Calculated properties

We ran r2SCAN meta-GGA on orthorhombic Fe$_{3}$Pt$_{13}$ (Amm2) and found that its enthalpy of formation is -0.15 eV atom⁻¹.